DFT results

Compound  Symmetry  Case  Theory  Remark  Result
yttrium zirconium nitride Y₂Zr₂N₃  C2/m  (0 0 1) facet, 16.6 Å film  hybrid DFT (HSE06)  doubtful: it includes the strain energy of another functional's geometry  surface energy 1.80 J/m2
Ag₂S₂SeSn  Cmc2₁  -  DFT (r2SCAN)  -  lattice constant a 12.36 Å; lattice constant b 7.225 Å; lattice constant c 6.868 Å; density 5.171 g/cm³; mean distance to the nearest neighbour 2.466 Å; mean distance from Ag to its 4 nearest neighbours 2.586 Å